1. (001)-oriented CsNaS surface (space group P4/nmm): DFT-r2SCAN surface energy 0.14 J/m2
2. (211)-oriented ScNi surface (space group Pm-3m), non-spin-polarized: r2SCAN+rVV10 work function 3.38 eV
3. Sc3SiN2 (space group P63/mmc): DFT-PBEsol bulk modulus 154 GPa
4. UNi4Pt (space group F-43m): DFT-r2SCAN density 14.02 g/cm³, energy above competing phases -51 meV/atom, cohesive energy 5.36 eV/atom, states at Fermi level 0.65 per eV per atom
5. (10-17)-oriented Pd4Ag3 surface (space group R-3m): DFT-r2SCAN (remark: on (10−17), next to Ag and Pd) energy of O2's fragments side by side in r2SCAN -1.86 eV
6. Sc3InS (space group Pnma): r2SCAN+rVV10 formation energy -1.15 eV/atom
7. (100)-oriented Zr3TiTa8N16 surface (space group Amm2): DFT-r2SCAN work function 4.27 eV
8. Li2SrGeS4 (space group I-42m), (001) surface: DFT-r2SCAN surface energy 0.58 J/m2
9. Nd2MnRhO6 (space group P21/c): DFT-r2SCAN (remark: without LO-TO splitting) highest zone-center phonon 651 cm-1
10. Ag2HgGeTe3Se (space group Cm), (110) surface: r2SCAN+rVV10 surface energy 0.36 J/m2
11. AuZr23N12 (space group Pmm2), no spin: DFT-r2SCAN density 7.03 g/cm³, cohesive energy 6.62 eV/atom, states at Fermi level 0.401 per eV per atom
12. TiNbC2 (space group C2/m): DFT-r2SCAN volume 10.7 Å³/atom